{"compound": "Zn4SeS3", "space_group": "P-43m, #215", "system": "Cl on the S site, chemically ordered alloy", "method": "DD-RSH-CAM", "remark": "this method missed its lab check", "(-1/+1) level relative to the valence band maximum [eV]": 3.42, "(-1/+1) level's depth below the conduction band minimum [eV]": 0.29}
{"compound": "the reaction CHNH2* → CHNH* + H* on Al-terminated D023-ZrAl3(110)", "method": "optB88-vdW//rev-vdW-DF2", "remark": "the same calculation in rev-vdW-DF2 missed its lab check", "energy barrier for the surface reaction from the adsorbed initial state [eV]": 0.99}
{"compound": "MgSiO3 glass", "system": "reaction Si-O + HBr → Si-Br + H-O of one molecule with one Si-O bond, at one 1.64 Å bond picked for a low transition state, with the attacked Si bonded to 4 O, and the leaving O to 1 Si and 2 Mg at angles of 116° and 134° to the bond, with the molecule beside it, before it reacts", "method": "r²SCAN+rVV10", "remark": "a learned potential made the glass; other bonds change too", "net atomic charge on the attacked Si (Bader) [e]": 3.23, "atoms-in-molecules (AIM) net charge of the leaving oxygen [e]": -1.64, "Bader charge q of the Br from the incoming molecule [e]": -0.21, "q_Bader(transferred H) [e]": 0.19}
{"compound": "amorphous Ga-Zn oxide (Ga:Zn = 1:2)", "system": "O atom (bonded to 1 Ga and 2 Zn at 1.84 to 1.95 Å), defect-free, quenched sample 7", "method": "LAK on r²SCAN geometries", "remark": "such values missed their lab check; a learned potential made the glass", "¹⁷O QCC (C_Q) [MHz]": 3.91}
{"compound": "Mo(110) with no preadsorbed species", "system": "band of the C-C stretch of CH3 bonded to C (mixed with the rock of CH3 bonded to C; O-C stretch of CH bonded to two C and O; the lower in wavenumber of 2 such; one mode per cell) at the reacting site after the step AlMe2(OiPr) → AlMe(OiPr)* + Me*, A_cell = 1.1 nm²", "method": "r²SCAN+rVV10", "remark": "the product may have lower forms", "average length of the stretching bonds [Å]": 1.510, "Cartesian harmonic force constant k coupling the two atoms along their bond [eV/Å²]": 19.0, "assigned motion's contribution to the vibrational band [%]": 36}
{"compound": "TiI adsorbed on Al-terminated γ-TiAl(110) precovered with 17.5 Al per nm²", "system": "1.37 nm² cell", "method": "rev-vdW-DF2", "total net Bader charge summed over the adsorbate atoms [e]": 0.39, "adsorption-induced work function shift Δφ [eV]": 0.33, "highest harmonic vibrational frequency of the adsorbate [1/cm]": 311}
{"compound": "intermediate in the gas-phase reaction ZrF4 + SiHCl3 → Zr(SiCl3)F3 + HF", "system": "S = 0, reacting bonds present: only the original Zr-F and the newly formed H-F", "method": "ωB97M-V//ωB97X-D3(BJ)", "remark": "not checked against measurements", "enthalpy at 298 K with respect to the infinitely separated reactants [kJ mol⁻¹]": 163.3}
{"compound": "a-SiO2 carrying 1.4 free OH nm⁻²", "system": "ligand transfer O* + CH3COCl → O-CO(CH3)* + Cl*, which hands Cl to a top Si atom (originally bonded to 4 O), A = 1.45 nm² per surface cell", "method": "ωB97M-V//r²SCAN+rVV10", "remark": "not checked against measurements; one patch of a glass that a learned potential made; the site is in a strained three-membered ring; the surface is metastable, as it has a lower form", "pre-reaction adsorption energy, negative for a bound state [eV]": -0.97, "energy change from the separated reactants to the product [eV]": -1.61, "minimum ΔE_rxn over the sites sampled (separated reactants → product) [eV]": -1.75}
{"compound": "N-adatom 2×2 surface of AlN(0001), covered with H", "system": "reaction CH3(g) + H* → CH4(g) (abstraction by a radical) at a surface N adatom, lateral cell area of 1.00 nm²", "method": "r²SCAN+rVV10", "zero-point vibrational energy (ZPVE) correction to the TS energy, relative to the separated reactants [eV]": -0.02, "zero-point energy correction to the reaction energy from the separated reactants to the separated products [eV]": 0.09}
{"compound": "bare β-Si3N4(10-10)", "system": "N atom (in C6H6N; bonded to H and C, and to Si of the surface) of reacted aniline (split into C6H6N (on Si) and H (on N)), coverage 0.76 per nm²", "method": "r²SCAN+rVV10", "remark": "other products may be lower", "N–H bond length [Å]": 1.02, "N–C bond length [Å]": 1.39, "r(N_ads–Si_surf) [Å]": 1.78, "height above the topmost non-hydrogen atom of the adsorbate-free surface [Å]": 2.2}
{"compound": "monoclinic ZrO2", "space_group": "P2_1/c, #14", "system": "Cl–Ta defect pair (Cl_{O}–Ta_{Zr}), ground-state structure at each charge state q", "method": "HSE06", "remark": "not checked against measurements", "relaxation volume (charge state -2, electron reservoir at the VBM) [Å^3]": 8.8, "relaxation volume in charge state -2 with the Fermi level at the conduction band minimum [Å^3]": 10.0, "rate of change of the formation energy with equibiaxial tensile strain in (001), charge -2, Fermi level at the top of the valence band [meV/%]": -402, "linear coefficient of E_f(ε) for uniaxial stress in the [100] direction, ε > 0 in tension, charge state -2, ε_F at the VBM [meV/%]": -150}
{"compound": "diffusive transport of yttrium in the bulk of rhodium", "method": "r2SCAN", "remark": "this method missed its lab check", "energy of substitutional Y above the most favourable Y configuration there [eV]": 0.00, "relative energy of the substitutional Y–vacancy pair on Rh sites, referenced to the most stable Y state there [eV]": 1.33}
{"compound": "indium gallium oxide (amorphous, 1 In per 2 Ga)", "system": "O atom (bonded to 1 In and 3 Ga; 3.48 Å from the defect) at interstitial H (charge +1; as a hydroxyl; nearest metals Ga at 2.3 Å, Ga at 2.5 Å, Ga at 2.6 Å, In at 2.8 Å and In at 2.9 Å)", "method": "r2SCAN", "remark": "such values missed their lab check; a learned potential made the glass", "¹⁷O QCC (C_Q) [MHz]": -2.06, "η_Q": 0.63}
{"compound": "H-precovered GaN(000-1)", "system": "reaction GaCl(g) + H* → GaHCl* (insertion in a surface bond) at a surface N atom, θ_H = 0.75 ML, cell area 1.05 nm²", "method": "ωB97M-V//r²SCAN+rVV10", "remark": "not checked against measurements", "transition-state energy relative to the adsorbed state [eV]": 2.12, "saddle-point energy relative to the separated reactants [eV]": 0.62, "reverse activation barrier E_a(rev) [eV]": 1.44}
{"compound": "InGaZnO4 glass", "system": "reaction Zn-O + HCl → Zn-Cl + H-O of one molecule with one Zn-O bond, final (product) state at a representative Zn–O bond (2.01 Å), attacked Zn environment 4 O, leaving O environment 2 Zn + 2 In at 107°, 118° and 127° to the bond", "method": "r²SCAN+rVV10", "remark": "a learned potential made the glass; other bonds change too; the molecule falls apart with no barrier", "net atomic charge on the attacked Zn (Bader) [e]": 1.24, "atoms-in-molecules (AIM) net charge of the leaving oxygen [e]": -1.29, "Bader charge q of the Cl from the incoming molecule [e]": -0.68, "q_Bader(transferred H) [e]": 0.64}
{"compound": "Ir thermal ALD (CpIr(CH2CHCHCH2)/purge/O3/purge) on Ir(211)", "system": "doses: 10 Pa for 2 s then 100 Pa for 10 s, with 5 s purges", "method": "a mean-field microkinetic model on rev-vdW-DF2 (worse than guessing on published processes)", "remark": "this model missed its lab check; every site acts as a step edge in the model; the precursor already loosens a ligand as it lands; the model has no sink for the precursor's carbon, so any that stays limits growth; crowding rests on a rough rule; saturation is unsure, as dense layers rebuild the surface; by-products leave only because the model's crowding weakens their binding; self-limited growth", "net Ir GPC at 300 °C [atoms/nm²]": 7.4}
{"compound": "decomposition of AlH(CH3)2* to AlH(CH3)* + CH3* on CH3-covered Al/Rh-terminated RhAl(110) at 7.9 CH3/nm²", "system": "lateral cell area: 1.01 nm²", "method": "r²SCAN+rVV10//rev-vdW-DF2", "remark": "the same calculation in rev-vdW-DF2 missed its lab check on clean surfaces' barriers; the surface itself rearranges; the layer rearranges into a higher form than its reference, and a lower one may exist", "energy barrier for the surface reaction from the adsorbed initial state [eV]": 0.96, "reverse activation energy relative to the separately adsorbed products [eV]": 1.39, "E_TS relative to the gas-phase reactant [eV]": 0.35}
{"compound": "2H-MoSe2", "system": "Ti at an interstitial site", "method": "r²SCAN+rVV10", "Ti–Se nearest-neighbour bond length for charge +2 [Å]": 2.57, "Ti–Se nearest-neighbour bond length for charge +1 [Å]": 2.57}
{"compound": "the reaction SiBrN(CH3)2* → SiN(CH3)2* + Br* on Si-terminated ZrSi2(021) (axes c < a < b)", "method": "RPBE//rev-vdW-DF2", "remark": "not checked against measurements", "reaction energy for separately adsorbed reactants and products [eV]": -0.90}
{"compound": "zincblende ZnS", "system": "P on the S site, N↑ − N↓ equivalent to 0 μB at q = +3 and 1 μB at q = +2", "method": "HSE06", "remark": "it has rearranged away from the named sites; one charge is never the lowest (negative U); one vibration describes it poorly; such barriers missed their lab check, and real ones can be far lower", "classical hole trapping barrier from configuration-coordinate potential energy curves, defect charge +2 before capture [eV]": 0.67}
{"compound": "the reaction CH2C(CH2)NCCH2* → CH2CNCCH2* + CH2* on Co/Si-terminated CoSi2(110)", "method": "harmonic transition-state theory on r²SCAN+rVV10//rev-vdW-DF2", "remark": "the same calculation in rev-vdW-DF2 missed its lab check on barriers", "log10(k_f/s⁻¹) at 200 °C": -0.6, "log10(k_f/s⁻¹) at 300 °C": 1.9, "log10(k_f/s⁻¹) at 400 °C": 3.6, "log10 of the reverse rate constant in s⁻¹ at 300 °C, per site at unit coverages": -0.1}
{"compound": "Sn/MgO(100) (single adatom, bare surface)", "method": "r²SCAN+rVV10", "distance to the closest O atom at the energetically most favorable site [Å]": 2.25, "adatom height at the lowest-energy site, relative to the outermost atom of the clean surface [Å]": 2.35, "Bader charge at the preferred adsorption site [e]": -0.11, "abs(m_s) of the adatom from Hirshfeld partitioning, lowest-energy adsorption site [Bohr magnetons]": 1.44}
{"compound": "BBr3···H2O2 precursor complex on the gas-phase protolysis pathway to BBr2OOH + HBr", "system": "calculated as a singlet", "method": "ωB97M-V//ωB97X-D3(BJ)", "remark": "not checked against measurements", "enthalpy at 298 K with respect to the infinitely separated reactants [kJ mol⁻¹]": -38.0}
{"compound": "V_Ge near the interface of SiO2 on a strain-relaxed Si0.25Ge0.75(001) substrate", "system": "4.7 Å deep in Si0.25Ge0.75 from interface 2, site coordinated by 3 Ge and 1 Si", "method": "r2SCAN", "remark": "one site in one model; shallow levels aren't counted; includes a wider rearrangement of the stack; a broken-symmetry spin state", "stable charge state at the VBM of Si0.25Ge0.75 [e]": -1, "stable defect charge state at E_F = E_C of Si0.25Ge0.75 [e]": -2}